Calculated properties

r2SCAN+rVV10 predicts that AgCuLa$_{2}$Mg$_{2}$P$_{4}$ in Cm has a computed E$_{g}$ of 0.77 eV.

DFT-PBEsol gives AlGa$_{2}$NP$_{2}$ in P3m1 ((0001) plane strained biaxially by +1%) a computed E$_{g}$ of 0.00 eV.

HSE06+D3(BJ) gives Tl$_{2}$MgSe$_{4}$ in R$\bar{3}$m (lattice parameters set to MgIn$_{2}$Se$_{4}$ values) a computed E$_{g}$ of 0.72 eV.

r2SCANh+SOC gives HP-Bi$_{2}$O$_{3}$ ((10$\bar{1}$0) plane strained biaxially by -0.8%) a computed E$_{g}$ of 2.67 eV. In experiments on unstrained Bi2O3 (P21/c), the band gap is 2.9 eV.

GW (G₀W₀@PBEsol) predicts that Al$_{3}$InN$_{4}$ in R3m has a computed E$_{g}$ of 2.24 eV.

OFR2 predicts that AuZr$_{3}$ in Pm$\bar{3}$n (lattice parameters set to Ti$_{3}$Au values) has a computed E$_{g}$ of 0.00 eV.

hybrid DFT (HSE06) predicts that AuV$_{4}$C$_{2}$P in P$\bar{6}$m2 has a computed E$_{g}$ of 0.00 eV.

hybrid DFT (HSE06) predicts that HfZrCo2Zn in C2 has a computed E$_{g}$ of 0.00 eV.